Simulation summary

Crystal; Space group; System; Functional; Remark; Result
gas-phase dissociation Ru(vtms)(CO)3 → Ru(vtms)(CO)2 + CO; -; vtms: vinyltrimethylsilane; PBE0-D3(BJ)//ωB97X-D3(BJ); not checked against measurements; bond dissociation energy D_0 1.50 eV
GaN (P63mc) with Al on 1.39% of the Ga sites (6.1×10²⁰ cm⁻³); -; periodic array of neutral dopants, at the undoped r2SCAN lattice, no spin-orbit coupling; TASK on r²SCAN geometries; not checked against measurements; root-mean-square matrix element for electron scattering by dopants, multiplied by the cell volume, at wavevector transfer 0.40 Å⁻¹ and 0.65 eV from the band edge 26 eV Å³
wurtzite ZnO; P63mc; N on O's site next to a vacancy of Zn, net spin 1 μB at charge 0 and 2 μB at charge -1, in a metastable form at charge 0; HSE06; "one charge is never the lowest (negative U); may be a broken-symmetry spin state"; "transition level ε(0/−) measured from the VBM 0.73 eV; transition level ε(0/−) measured down from the CBM 1.81 eV"
tantalum boride (Ta3B4); #71; -; TASK; not checked against measurements; "ballistic conductance per unit area across the (001) plane 0.605 ×10¹⁵ S/m²; ballistic conductance per unit area across the (100) plane 0.798 ×10¹⁵ S/m²; ballistic conductance per unit area across the (010) plane 0.705 ×10¹⁵ S/m²; ballistic conductance per unit area across the (110) plane 0.716 ×10¹⁵ S/m²; ballistic conductance per unit area across the (101) plane 0.790 ×10¹⁵ S/m²; ballistic conductance per unit area across the (011) plane 0.700 ×10¹⁵ S/m²"
normally bonded Si-N pair near the polar-face 4H-SiC/nitrided SiO2 interface; -; 0.3 Å into the amorphous SiO2 from interface 1, the Si face, (0001), of 4H-SiC against nitrided SiO2, total charge 0, reaction: among the atoms of Si-N + HCl, a step that breaks Si-C and Cl-H and forms Si-Cl, Si-C and N-H; r²SCAN+rVV10; "one path at one site in one model; a more direct path may be much lower; more than one step, with one saddle converged; the reactants have a lower arrangement; not checked against measurements"; forward reaction barrier 0.35 eV
gas-phase formation of Al(CH3CH2O)(CH3)2 and CH4 from Al(CH3)3 and CH3CH2OH by protonolysis; -; -; transition-state theory with Eckart tunneling on CCSD(T)//ωB97X-D3(BJ); "the same calculation in ωB97M-V missed its lab check on rates; overstated, as the saddle lies below the reactants"; "log₁₀[k∞(100 °C)/(cm³ molec⁻¹ s⁻¹)] -12.4; log₁₀[k∞(200 °C)/(cm³ molec⁻¹ s⁻¹)] -12.8; log₁₀[k∞(300 °C)/(cm³ molec⁻¹ s⁻¹)] -13.1; log₁₀[k∞(400 °C)/(cm³ molec⁻¹ s⁻¹)] -13.2"
β-trisilicon tetranitride; -; Ta replacing Si, charge -1, atom: N with 2 Si at 1.68 to 1.70 Å and 1 Ta at 1.99 Å, 2.0 Å from the defect; r²SCAN; the ground state's spin is unsure; "ground-state Bader charge of N -2.10 e; N Bader charge variation ΔQ with respect to the perfect lattice 0.21 e"
interstitial H near the interface of Al2O3 on In-terminated InP(001); -; 1.7 Å into the InP from interface 2, the lower cation-terminated (001) face of InP against Al2O3, bonded to 1 P at charge +1, bonded to 1 P at charge -1; r²SCAN; "one site in one model; one charge is only metastable; the same calculation in HSE06 missed its lab check"; thermodynamic charge-state transition energy (+1/0) from the valence band top of InP 1.20 eV
amorphous In-Ga-Zn-O (In:Ga:Zn = 1:1:2); -; "Zn atom (bonded to 4 O; 3.49 Å from the defect) at an O vacancy holding one H (charge +1; as H on metal; the missing O was bonded to 2 In and 2 Zn; nearest metals Zn at 1.7 Å, In at 2.2 Å, In at 2.5 Å, Zn at 2.7 Å and Ga at 3.2 Å)"; LAK on r²SCAN geometries; "such values missed their lab check; a learned potential made the glass"; C_Q (e²qQ/h) of ⁶⁷Zn -17.8 MHz
amorphous Ga-Zn oxide (Ga:Zn = 1:2); -; nearest metal to an H on metal at an O vacancy holding two H (charge 0); HSE06 on r²SCAN geometries; "such values missed their lab check; a learned potential made the glass; some sites include a lasting rearrangement of the glass"; "upper end of the range of unsigned ⁷¹Ga quadrupole couplings C_Q at 7 such gallium sites 21.0 MHz; 1σ width of the distribution of ⁷¹Ga quadrupolar coupling magnitudes C_Q over 7 sites where that atom is gallium 3.8 MHz"
product complex of the gas-phase protolysis MoHCp(CO)3 + HI → MoHI(CO)3 + CpH; -; spin singlet; ωB97M-V//ωB97X-D3(BJ); not checked against measurements; enthalpy change from the free reactants at 298 K 24.8 kJ/mol
monoclinic hafnium(IV) oxide; -; interstitial Cu atom adjacent to Ca replacing Hf, charge +2, spin 1/2, about C1 symmetry, nucleus: Hf with 7 O at 2.05 to 2.21 Å, 3.54 Å from the atom with the most spin, mean of 2 alike; DD-PBE0 on HSE06 geometries; the isotropic part lacks core polarization; "isotropic component of the ¹⁷⁷Hf hyperfine tensor -9.56 MHz; ¹⁷⁷Hf dipolar HFC A_dip (A∥ = A_iso + 2A_dip) 0.47 MHz"
AlN(10-10), with one OH on each top Al and one H on each top N, after adsorbing 6.5 HCl per nm²; -; removal of one surface atom as AlCl3(g), 0.93 nm² cell; RPBE//r²SCAN+rVV10; "not checked against measurements; a rebuilt layer, which a real surface needn't reach; an upper bound; the starting surface has a lower form"; energy cost of removal at the easiest site found, with any ligands abstracted from the surface 2.06 eV
RuAl(110) slab with Al/Ru termination and an Al(CH3) adsorbate layer; -; surface cell area 1.01 nm²; r²SCAN+rVV10//rev-vdW-DF2; "not checked against measurements; the slab's lower magnetic state isn't used"; "E_form per adsorbate (mean, 1.0 nm⁻², reference states Al(s), CH4(g), H2(g)) -1.01 eV; E_form per adsorbate (mean, 6.9 nm⁻², reference states Al(s), CH4(g), H2(g)) -1.37 eV; E_form per adsorbate (mean, 7.9 nm⁻², reference states Al(s), CH4(g), H2(g)) -1.39 eV; E_form per adsorbate (mean, 8.9 nm⁻², reference states Al(s), CH4(g), H2(g)) -1.15 eV; E_form per adsorbate (mean, 9.9 nm⁻², reference states Al(s), CH4(g), H2(g)) -0.98 eV"
elemental silicon-I; -; vacancy adjacent to a Bi substitutional, charge +1, spin 1, about Cs symmetry, nucleus: Si with 4 Si at 2.36 to 2.37 Å, 3.83 Å from the atom with the most spin, mean of 2 alike; HSE06; "the ground state is unsure; the isotropic part lacks core polarization"; "²⁹Si isotropic hyperfine coupling constant -11.2 MHz; silicon-29 dipolar hyperfine coupling constant (A∥ − A_iso)/2 -2.14 MHz"
amorphous In-Ga-Zn oxide (In:Ga:Zn = 3:1:2); -; "O atom (bonded to 1 In, 1 Ga and 1 Zn; 3.48 Å from the defect) at an O vacancy holding one H (charge -1; as H on metal; the missing O was bonded to 3 In; nearest metals In at 1.9 Å, In at 2.2 Å, In at 2.2 Å, Zn at 3.5 Å and Zn at 3.5 Å)"; r²SCAN; "not checked against measurements; a learned potential made the glass; it may ionize in a larger cell; metals trap two of the electrons, and in HSE06 such forms are almost never as stable as charge +1; includes a lasting rearrangement of the glass; without the cell's charged background, about 0.2 eV higher per unit of positive charge; with the core hole its sign may differ"; "ΔEB(O 1s, initial state) with respect to the pristine-film O average -0.20 eV; O 1s binding energy shift without final-state effects, relative to the same atom in the absence of the defect 0.09 eV"
wurtzite GaN alloyed with Zn and Hf at 8.33% and 8.33% of the cation sites, respectively; -; (0001) layer biaxially strained by +2%, one Ga40Zn4Hf4N48 quasirandom cell, no configurational averaging; PBEsol; not checked against measurements; squared thickness-mode coupling factor k_t² 6.0 %
amorphous Ga-Zn-O with Ga:Zn = 2:1; -; "Ga atom (bonded to 5 O; 3.51 Å from the defect) at an O vacancy holding two H (charge +2; as one H on metal and a hydroxyl; the missing O was bonded to 2 Ga and 2 Zn; nearest metals Ga at 1.9 Å, Zn at 1.9 Å, Ga at 2.4 Å, Zn at 2.5 Å and Zn at 3.3 Å)"; r²SCAN; "such values missed their lab check; a learned potential made the glass"; "C_Q(⁷¹Ga) -10.0 MHz; EFG asymmetry parameter η 0.61"
H3PO4-aided aqueous reaction of water with the SiGe model cluster GeH(SiH3)(OH)-SiH3 that breaks the Ge–Si bond; -; direct mechanism with no adduct intermediate, 3 additional explicit waters, etchant concentration 1 mol/L; r²SCAN-D4/SMD//B3LYP-D4; "this method missed its lab check; in ωB97M-V/SMD it lies below a neighboring minimum, so is no barrier from that side"; "ΔG‡(TS2, H transfer) measured from the separated reactants at 25 °C 153.2 kJ/mol; ΔG(TS3, 2 H transfers) vs. separated reactants at 25 °C 149.5 kJ/mol"
zincblende gallium monophosphide; -; P-site vacancy adjacent to Te replacing P, charge +1, spin 1/2, about C1 symmetry, nucleus: Ga with 3 P at 2.36 to 2.44 Å and 1 Ga at 2.70 Å, 3.74 Å from the atom with the most spin; DD-PBE0 on HSE06 geometries; "this charge is never the stable one; the isotropic part lacks core polarization"; "A_iso(⁶⁹Ga) 239 MHz; dipolar hyperfine coupling T(⁶⁹Ga) (A∥ = A_iso + 2T) 12.3 MHz"
wurtzite AlN doped with Mg on 18.8% of cation sites and charge-compensated by vacancies on 6.25% of the N sites; -; σ = 0, Al39Mg9N45 SQS (one configuration), homogeneous P reversal, wurtzite → h-BN-like → inverted wurtzite; HSE06 on r²SCAN+rVV10 geometries; -; computed VBM–CBM gap (at the transition state) 1.3 eV
amorphous In-Ga-Zn oxide (In:Ga:Zn = 1:3:6); -; "In atom (bonded to 5 O; to 6 O without the defect; 2.67 Å from the defect) at an O vacancy (charge +2; the missing O was bonded to 3 In and 1 Zn; nearest metals Zn at 2.4 Å, In at 2.4 Å, In at 2.5 Å, In at 2.7 Å and In at 2.9 Å)"; r²SCAN; "such values missed their lab check, which had only other elements; a learned potential made the glass; includes a lasting rearrangement of the glass"; "indium-115 quadrupolar coupling C_Q 252 MHz; EFG asymmetry parameter η 0.62"
reactant complex of the gas-phase ligand exchange TaH3Cp2 + AlCl3 → TaH3CpCl + AlCpCl2; -; spin singlet; ωB97X-D3(BJ); -; "S − S(separated reactants) at 298 K and 1 bar -172.2 J/(mol K); r(Ta–Al) for the extra bond linking the two reactants 3.27 Å; Mayer bond order of the extra tantalum–aluminum bond connecting the two reactant fragments 0.26; r(H–Al) for the extra bond linking the two reactants 1.67 Å; Mayer bond order of the extra hydrogen–aluminum bond connecting the two reactant fragments 0.37; Hirshfeld charge of the first reactant fragment 0.36 e"
MgZnO2, Pmc2₁ phase, with 6.25% of Mg replaced by Zr (1.3 × 10^21 cm^-3); -; periodically doped ordered alloy, neutral impurities, r2SCAN cell parameters from before doping, excluding SOC; r²SCAN; the same calculation in HSE06 missed its lab check; "optical mass for E ∥ a in the rigid-band model of the undoped crystal at matched electron density 0.591 m₀; optical effective mass along b of the undoped host in the rigid-band approximation at the same electron concentration 0.612 m₀; optical effective mass along the c axis (undoped host, rigid bands, same electron concentration) 0.599 m₀"